First-principles data

* tetragonal Ti2NbAl5 (I4/mmm), +2.25% shear deformation between [100] and [001]: BEEF-vdW density of electronic states g(E) within roughly 0.2 eV on either side of the Fermi level 0.633 states/eV per atom
* tetragonal Cd6InSb (I4/mmm): OFR2 (remark: doubtful) density of electronic states g(E) within roughly 0.2 eV on either side of the Fermi level 0.451 states/eV per atom
* cubic Sr2PdAg (Fm-3m): DFT-PBEsol density of electronic states g(E) within roughly 0.2 eV on either side of the Fermi level 0.501 states/eV per atom, Fermi-surface average of vF 6.339 10⁵ m/s, energy per atom referenced to the P21/m structure 63.42 meV per atom
* hexagonal LaAuSi (P6_3mc): DFT (LDA) density of electronic states g(E) within roughly 0.2 eV on either side of the Fermi level 0.521 states/eV per atom
* ε-Ti2N (P42/mnm): DFT-PBEsol density of electronic states g(E) within roughly 0.2 eV on either side of the Fermi level 0.483 states/eV per atom
* YPdGa (P-62m), -2.4% biaxial strain in the (0001) plane: DFT-PBEsol (remark: doubtful) density of electronic states g(E) within roughly 0.2 eV on either side of the Fermi level 0.684 states/eV per atom
* tetragonal SRO (I4/mcm), 4.5 GPa: DFT-r2SCAN density of electronic states g(E) within roughly 0.2 eV on either side of the Fermi level 0.235 states/eV per atom, spin polarization ratio near the Fermi energy -90.37 %, maximum atom-resolved spin moment 1.420 μ_B [lab value: SrRuO3 (perovskite, Pnma) at ambient pressure: ordered moment 1.4 μB (for Ru, neutron diffraction)]
* monoclinic Ba3Ga4Pb2 (C2/m): DFT-r2SCAN density of electronic states g(E) within roughly 0.2 eV on either side of the Fermi level 0.381 states/eV per atom
* trigonal MgLaCu2Sb2 (P-3m1): DFT (LDA) density of electronic states g(E) within roughly 0.2 eV on either side of the Fermi level 0.356 states/eV per atom
* monoclinic Ni3S (C2/m): DFT-r2SCAN density of electronic states g(E) within roughly 0.2 eV on either side of the Fermi level 0.925 states/eV per atom
* tetragonal Ca2Ti2O5 (P4/mmm), with the lattice vectors of Sr2Ti2O5: LAK density of electronic states g(E) within roughly 0.2 eV on either side of the Fermi level 0.258 states/eV per atom
* rhombohedral WPd4 (R-3m): DFT-r2SCAN density of electronic states g(E) within roughly 0.2 eV on either side of the Fermi level 1.086 states/eV per atom, Hill shear modulus 32.77 GPa, Hill-averaged Young's modulus 93.41 GPa, elastic constant C11 277.7 GPa, elastic constant C12 241.1 GPa, elastic constant C13 121.1 GPa
* orthorhombic Ta2W3C2N3 (Amm2), (010) biaxial strain, ε∥ = -4.5%, ε⊥ = 0: DFT-PBEsol density of electronic states g(E) within roughly 0.2 eV on either side of the Fermi level 0.169 states/eV per atom, total energy per atom referenced to zero strain 149.3 meV per atom, average in-plane stress (σxx + σyy)/2 (tensile > 0) -56.08 GPa
* monoclinic IrPt2PdSi4 (Pm), [001] axis strained uniaxially by -0.8%: DFT (LDA) density of electronic states g(E) within roughly 0.2 eV on either side of the Fermi level 0.237 states/eV per atom
* A15 Cr3Os: SCAN (remark: doubtful: the average over energy may be far from the value at the Fermi level itself, and can even change the other way) density of electronic states g(E) within roughly 0.2 eV on either side of the Fermi level 1.126 states/eV per atom
* orthorhombic Ni3Cu2Zn3 (Immm), ε_biax = +1.5% in the (001) plane: SOGGA density of electronic states g(E) within roughly 0.2 eV on either side of the Fermi level 0.402 states/eV per atom
* tetragonal LaRuCrSi2 (I-4m2): AM05 density of electronic states g(E) within roughly 0.2 eV on either side of the Fermi level 0.525 states/eV per atom, spin polarization ratio near the Fermi energy 20.80 %, maximum atom-resolved spin moment 2.099 μ_B
* B2 cobalt monosilicide: r²SCAN+SOC density of electronic states g(E) within roughly 0.2 eV on either side of the Fermi level 0.521 states/eV per atom, maximum atom-resolved spin moment 0.941 μ_B, maximum on-site orbital magnetic moment (absolute value) 0.017 μ_B
* tetragonal UNiSb2 (P4/nmm): AM05 (remark: not the ground state) density of electronic states g(E) within roughly 0.2 eV on either side of the Fermi level 2.066 states/eV per atom, spin polarization ratio near the Fermi energy 76.38 %, maximum atom-resolved spin moment 1.654 μ_B
* cubic Ba2PtNiS6 (Fm-3m), 2 GPa: WC density of electronic states g(E) within roughly 0.2 eV on either side of the Fermi level 1.114 states/eV per atom
* tetragonal Ni3ZnAl2 (P4/mmm): SG4 density of electronic states g(E) within roughly 0.2 eV on either side of the Fermi level 0.464 states/eV per atom
* Y2PtZn (P4/mmm): DFT-HSE06 density of electronic states g(E) within roughly 0.2 eV on either side of the Fermi level 0.470 states/eV per atom, Fermi-surface average of vF 5.487 10⁵ m/s, Hill shear modulus 40.74 GPa, Hill-averaged Young's modulus 105.4 GPa, elastic constant C11 142.5 GPa, elastic constant C12 61.06 GPa
* hexagonal PdCuIn2 (P-6m2): DFT-r2SCAN density of electronic states g(E) within roughly 0.2 eV on either side of the Fermi level 0.427 states/eV per atom
* monoclinic GaB3N2Sb2 (Pm): r²SCAN+rVV10 density of electronic states g(E) within roughly 0.2 eV on either side of the Fermi level 0.239 states/eV per atom
* trigonal CV2 (P-3m1): AM05 density of electronic states g(E) within roughly 0.2 eV on either side of the Fermi level 0.562 states/eV per atom, Fermi-surface average of vF 2.132 10⁵ m/s
* orthorhombic Zn7Cu (Fmmm): DFT-r2SCAN density of electronic states g(E) within roughly 0.2 eV on either side of the Fermi level 0.281 states/eV per atom
* hexagonal TaNiGa (P-62m), with the lattice vectors of ZrNiGa: MN15-L density of electronic states g(E) within roughly 0.2 eV on either side of the Fermi level 0.871 states/eV per atom
* tetragonal Rh4Zn3P (I4/mmm): DFT-r2SCAN density of electronic states g(E) within roughly 0.2 eV on either side of the Fermi level 0.242 states/eV per atom
* tetragonal ZrCuSiP (P4/nmm): DFT-PBEsol density of electronic states g(E) within roughly 0.2 eV on either side of the Fermi level 0.168 states/eV per atom
* tetragonal CdTaNi2 (P4/mmm): DFT-HSE06 density of electronic states g(E) within roughly 0.2 eV on either side of the Fermi level 0.267 states/eV per atom, Fermi-surface average of vF 6.821 10⁵ m/s
* orthorhombic WTi (Cmm2): WC density of electronic states g(E) within roughly 0.2 eV on either side of the Fermi level 1.369 states/eV per atom
* HfPt2Se4Te2 (Cm), -2% biaxial strain in the (001) plane: r²SCAN+D3(BJ) density of electronic states g(E) within roughly 0.2 eV on either side of the Fermi level 0.170 states/eV per atom, total energy per atom referenced to zero strain 8.380 meV per atom, average in-plane stress (σxx + σyy)/2 (tensile > 0) -2.625 GPa